DFT results

formula & space group & case & theory & result \\
\hline
ordered Cd$_{0.5}$Hg$_{0.5}$S$_{0.5}$Se$_{0.5}$ & R3m & cadmium-site gold ($\mathrm{Au_{Cd}}$), 1 out of 7 & PBEsol & energy of substitution 1.90 eV \\
ordered Cd$_{0.5}$Zn$_{0.5}$Te & P3m1 & - & PBE & theoretical electronic band gap 0.66 eV \\
HfW2TiO8 & Cmmm & (010) surface, 10.3 Å film & PET-MAD-S 1.6 (machine-learned potential) & E$_{surf}$ 1.24 J/m2 \\
(11-20) ordered NaCl$_{0.5}$Br$_{0.5}$ surface & R-3m & film 8.0 angstroms in thickness & HSE06@PBE & theoretical electronic band gap 5.23 eV \\